4H-SiC, titanium-on-silicon substitution complexed with the hydrogen interstitial, 4H polytype, charge 0, spin 1/2, on the quasi-cubic site of Si, about Cs symmetry, nucleus: C with 4 Si at 1.89 to 1.91 Å, 5.15 Å from the atom with the most spin; PBEsol on HSE06 geometries (remark: this charge is never the stable one); carbon-13 contact hyperfine coupling 12.6 MHz; dipolar ¹³C hyperfine coupling constant T (A∥ = a_iso + 2T) 1.25 MHz; integrated spin magnetization in the atom's Voronoi volume 0.013 electrons
C (space group Fd-3m), Fe on C's site, charge -1, spin 1/2, about C3v symmetry, nucleus: C with 4 C at 1.52 to 1.55 Å, 3.97 Å from the atom with the most spin, mean of 3 alike; PBEsol on HSE06 geometries; carbon-13 contact hyperfine coupling 15.2 MHz; dipolar ¹³C hyperfine coupling constant T (A∥ = a_iso + 2T) 1.10 MHz; integrated spin magnetization in the atom's Voronoi volume 0.009 electrons